Computed values

TiN (titanium mononitride) in P63/mmc, No. 194 was studied in r2SCAN, where its DOS at the Fermi level equals 0.48 per eV per atom.
Within r2SCAN, SrRu2O8 in C2/c, No. 15 is found to have a DOS at the Fermi level of 0.53 per eV per atom.
Within r2SCAN, YPd2Pt3 in P6/mmm, No. 191 is found to have a DOS at the Fermi level of 0.76 per eV per atom.
Ag3ZnAl6 in P-3m1, No. 164 was studied in r2SCAN, where its DOS at the Fermi level equals 0.27 per eV per atom.
Ca3Ag2Au in P4/mmm, No. 123 was studied in r2SCAN, where its DOS at the Fermi level equals 0.78 per eV per atom.
Zr4NbZn3 in P4/mmm, No. 123 was studied in r2SCAN, where its DOS at the Fermi level equals 0.76 per eV per atom.
Within r2SCAN, Sc2Ir2Ga3Ge in Cm, No. 8 is found to have a DOS at the Fermi level of 0.48 per eV per atom.
Sr2Rh3PtSb4 in P-4m2, No. 115 was studied in r2SCAN, where its DOS at the Fermi level equals 0.50 per eV per atom.
Ca2AgZn2P3 in P63/mmc, No. 194 was studied in r2SCAN, where its DOS at the Fermi level equals 0.027 per eV per atom.
Hf2Zr4In3C3 in C2/c, No. 15 was studied in r2SCAN, where its DOS at the Fermi level equals 0.25 per eV per atom.
Y3Zn3Ge2 in Cmcm was studied in r2SCAN, where its DOS at the Fermi level equals 0.43 per eV per atom.
Within r2SCAN, Ba2Pd2Ag in C2/c, No. 15 is found to have a DOS at the Fermi level of 0.38 per eV per atom.